When LiAlTi<sub>2</sub>O<sub>6</sub> (Pmm2, No. 25) (pressurized to 9 GPa) is calculated with PBE, the mean atomic volume is 10 Å^3/atom.
When PdIn (Pm-3m, No. 221) is calculated with PBEsol, the mean atomic volume is 17 Å^3/atom.